First-principles data

gaseous TaMe, name: methyltantalum by binary-encounter-Bethe (BEB) theory on Hartree-Fock orbitals with an ωB97M-V threshold (remark: not checked against measurements; Hartree-Fock's electronic state may differ from DFT's) => total electron ionization (EI) cross-section maximum 9.28 Å², energy of the electron-impact ionisation cross-section maximum 58 eV
rhombohedral IGZO (space group R3m, rhombohedral), Sn at the In position (Sn_{In}), ordered approximant, net defect charge +1 e, 1×10²⁶ defects/m³, e-ph scattering omitted by r2SCAN + T-matrix and Boltzmann transport (remark: this method missed its lab check on dopants that give free carriers; the defect's scattering is probably a little low; the real, disordered material conducts heat much less well) => lattice thermal conductivity perpendicular to the c axis at 300 K 26.5 W/(m K), phonon thermal conductivity parallel to the c-axis at T = 300 K 19.3 W/(m K)
m-phase HfO2 (P21/c), Al dopant at 6.25% of cation sites, O vacancies at 1.56% (charge-compensating) and 1.56% (uncompensated) of O sites, σ = 0, single SQS configuration, Hf30Al2O62 by r2SCAN+rVV10 (remark: not checked against measurements) => tr(ε^S)/3 (static, relative) 17.1, average high-frequency dielectric constant ε_∞ 4.62, lowest principal low-frequency permittivity at constant strain, electronic plus ionic 14.4, intermediate principal static dielectric constant (strain-clamped) 17.6, highest principal static relative permittivity at constant strain 19.3
alpha-cristobalite SiO2 (101) surface carrying 4.9 × 10¹⁴ single silanols/cm², band of the twist of CH2 bonded to two C (one mode per cell) at the reacting site after the step O-H* + Si(nPr)Cl3 → O-Si(nPr)Cl2* + HCl, 1.6 nm² supercell by rev-vdW-DF2 (remark: such values missed their lab check in r2SCAN+rVV10; the product may have lower forms) => harmonic frequency 1294 cm-1
polar o-HfO2 with 3.12% of the cations replaced by Ca and 1.56% of the O sites left vacant as compensation, (001) epitaxial film, biaxial strain of -2%, alloy modelled by one Hf31CaO63 SQS, spatially uniform switching where the spacer layers turn polar and the polar layers turn into spacers by LDA (remark: the same calculation in r2SCAN+rVV10 missed its lab check; real films switch at far lower fields) => forward-switching intrinsic E_c, from the steepest gradient of the energy–polarization path 14.1 MV/cm, homogeneous-switching coercive field from the path's steepest slope, backward 13.9 MV/cm
Ge(100)-(2×1), with one OH and one H on each dimer, and every OH on the same side of the row, band of the O-H stretch of hydrogen-bonded OH bonded to Ge (one mode per cell) at the reacting site after the step O-H* + Hf(NEtMe)4 → O-Hf(NEtMe)3* + HNEtMe, 1.3 nm² cell by PBEsol (remark: not checked against measurements; the product may have lower forms) => infrared intensity I_⊥ (per cell, field perpendicular to the surface plane) 320 km/mol
cyclo[CH2CH2CH2CH2CHCH]* → cyclo[CH2CH2CH2CHCHCH]* + H* on Si-terminated tetragonal WSi2(112) by RPBE//rev-vdW-DF2 => intrinsic activation energy of the surface step, from the adsorbed reactant 0.65 eV, E_TS − E(gas-phase reactant) 0.31 eV
amorphous Al2O3 with 7.2 OH/nm², reaction [C2H3O2]* + AlMe3 → Me* + [C2H3O2]AlMe2* (AlMe3 = trimethylaluminium) at a full inhibitor layer of acetic acid (bound by AcOH + OH* → C2H3O2* + H2O; 5.4 per nm²), 1.11 nm² surface unit cell, gas-phase pressure of 10 Pa by transition-state theory on rev-vdW-DF2//r2SCAN+rVV10 (remark: not checked against measurements; from a constrained structure, not a true saddle; one patch of a glass that a learned potential made; the product can fall back, so it assumes a further step that takes 1 s; the reference layer relaxed to a lower form; the slab has a lower form; with estimated vibrations) => log10 of the site-normalised net rate (s⁻¹) at 150 °C, parallel reactions not considered -21.0, log10 of the site-normalised net rate (s⁻¹) at 250 °C, parallel reactions not considered -19.8, log10 of the site-normalised net rate (s⁻¹) at 350 °C, parallel reactions not considered -19.0
ZnO (space group P63mc), interstitial H at the prismatic stacking fault on (11-20), with a shift of 1/2[1-101], charge +1 by PBEsol on r2SCAN geometries (remark: not checked against measurements) => minimum segregation energy over the fault sites (E_seg < 0 when bound) -0.638 eV
the first intermediate in the aqueous cleavage of the Al-O bond of Al(OH)2(H2O)-OSi(OH)3 (a cluster model of a silicate of Al) by H2O2 (keeping its O-O bond), 3 further explicit waters, etchant at 1 mol/L, a path on which the metal first binds the new group; at this point: with the bond whole and a new group other than water on the metal by ωB97M-V/SMD//B3LYP-D4 => bond order (Wiberg) of the Al–O linkage to the departing fragment 0.55, IAO atomic charge at the Al centre 1.49 e, IAO-derived partial atomic charge on the O being displaced -1.07 e
clean Cu(111) surface, HfI4 adsorbed on a full inhibitor layer of 3-hexyne (bound by hexyne → C6H9* + ½ H2; 2.7 per nm²), 1.48 nm² surface unit cell, gas-phase pressure of 10 Pa by transition-state theory on r2SCAN+rVV10 (remark: not checked against measurements; the inhibitors move aside, over an unknown barrier; with estimated vibrations) => log10 of the equilibrium fractional coverage by the intact molecule at 250 °C, ignoring reactions -1.7
(10-10)-plane 180° domain wall of wz-Al0.750Lu0.250N, inversion boundary IDB* with zigzag structure, one sample of random alloy disorder on 216 sites by LDA on r2SCAN+rVV10 geometries (remark: not checked against measurements) => E_DW 150 mJ/m², average activation energy per unit wall area for moving a flat domain wall by one step 388 mJ/m²
HfO2 (space group Pca21), Al migration by the interstitial mechanism, path: the lowest for long-range travel along one line, charge +1 by r²SCAN (remark: not checked against measurements) => E_m 2.15 eV, strain derivative of the migration barrier for biaxial strain in the (001) plane (tensile positive) -50 meV/%, change in migration barrier per unit tensile strain, uniaxial stress along [100] -11 meV/%
amorphous In-Ga-Zn-O (In:Ga:Zn = 3:1:1), In atom (bonded to 5 O and 1 H; to 5 O without the defect; 1.93 Å from the defect) at an O vacancy holding one H (charge +1; as H on metal; the missing O was bonded to 1 In and 3 Zn; nearest metals Zn at 2.0 Å, Zn at 2.1 Å, Zn at 2.4 Å, In at 2.5 Å and In at 3.0 Å) by r²SCAN (remark: such values missed their lab check, which had only other elements; a learned potential made the glass) => indium-115 quadrupolar coupling C_Q 262 MHz, EFG tensor asymmetry 0.41
third transition state in the aqueous cleavage of the Si-O bond of Si(OSiH3)F2-OSiH3 (a cluster model of SiO2) by H3PO4 with H3O⁺, 3 further explicit waters, etchant at 1 mol/L, its parts already together, associative path; at this point: Si-O breaks by B3LYP-D4/C-PCM => Si–O distance to the leaving group 2.254 Å, imaginary frequency (absolute value) 111 cm-1
aqueous equilibrium [Ce(H2O)9]⁴⁺ ⇌ [Ce(OH)(H2O)7]³⁺ + H2O + H⁺ by PBE0-D3(BJ)/SMD//B3LYP-D4 with no outer waters and a literature proton hydration energy (remark: the same calculation in ωB97M-V/SMD missed its lab check; the method's mean absolute error on like measurements is 4.1 log units) => acid dissociation constant (pKa) at 25 °C -10.7
[IrCl5(H2O)]⁻(aq), octahedral, S = 1/2 by ωB97M-V/SMD//B3LYP-D4 with 12 explicit outer waters => summed IAO partial charge of the outer waters 0.04 e
β-Si3N4(0001) surface bearing 6.0 NH2 and 6.0 NH per nm², with adsorbed Cr(CO)6, molecularly adsorbed at 0.67 per nm² by r2SCAN+rVV10 => deformation energy of the substrate 0.01 eV, adsorbate preparation energy 0.01 eV, interaction energy of the deformed adsorbate and surface -0.45 eV, nonlocal dispersion contribution to the adsorption energy -0.32 eV
reaction Rh(acac)3* → Rh(CH3C(O)CHC(CH2)O)(acac)2* + H* on Rh(111) precovered with 5.1 H per nm², 1.57 nm² cell, acac: acetylacetonate by rev-vdW-DF2 => length of the breaking C-H bond in the transition state 1.39 Å, ν‡ (magnitude of the imaginary frequency, fixed slab) 669 cm-1, Bader charge on the adsorbate in the transition state (net) -0.60 e, zero-point energy contribution to the forward activation barrier -0.13 eV
amorphous In-Ga-Zn-O (In:Ga:Zn = 1:1:4), Ga atom (bonded to 4 O; 3.41 Å from the defect) at an O vacancy holding one H (charge -1; as H on metal; the missing O was bonded to 4 Zn; nearest metals Zn at 1.9 Å, Zn at 2.1 Å, Zn at 2.1 Å, Zn at 2.8 Å and Zn at 3.0 Å) by r²SCAN (remark: not checked against measurements; a learned potential made the glass; it may ionize in a larger cell; metals trap two of the electrons, and in HSE06 such forms are almost never as stable as charge +1; without the cell's charged background, about 0.2 eV higher per unit of positive charge; with the core hole its sign may differ) => initial-state contribution to the Ga 1s binding energy shift from the average over Ga atoms in the defect-free film -0.08 eV, initial-state contribution to the Ga 1s binding energy shift, referenced to the same atom with no defect present 0.08 eV
O vacancy next to 2 substitutional N on 2 neighboring O sites, near the interface of amorphous SiO2 on amorphous InGaZnO4, z = 0.8 Å into amorphous InGaZnO4, with z = 0 at interface 1 by TASK (remark: one site in one model; includes a wider rearrangement of the stack; an unsure charge correction; the same calculation in HSE06 missed its lab check) => ε(+4/0) − E_VBM, a-InGaZnO4 1.02 eV
reconstructed, initially bare β-Ga2O3(010) surface with 2.9 HF/nm² adsorbed, removal of one surface atom as H2O(g), surface unit cell of 1.37 nm² by RPBE//r2SCAN+rVV10 (remark: not checked against measurements; a rebuilt layer, which a real surface needn't reach; an upper bound) => ΔE_rem (minimum over sites found, any ligands supplied by the surface) 1.55 eV
amorphous In-Ga-Zn-O (In:Ga:Zn = 1:3:6), O atom (bonded to 1 Ga and 2 Zn at 1.84 to 1.89 Å), sample 3, generated by quenching, no defect introduced by HSE06 on r2SCAN geometries (remark: such values missed their lab check; a learned potential made the glass) => ¹⁷O quadrupole coupling C_Q (eQV_zz/h) 5.80 MHz
N_O in amorphous In-Ga-Zn-O (In:Ga:Zn = 5:1:6), O site originally coordinated by three Zn (1.94, 1.97, 2.03 Å) and one In (2.10 Å), E_F at the CBM, referenced to ½N2 and ½O2 by HSE06 (remark: a learned potential made the glass; not checked against measurements, and a related check on crystals missed; one site in one model) => formation energy in charge state +1 5.35 eV, formation energy in charge state -1 4.54 eV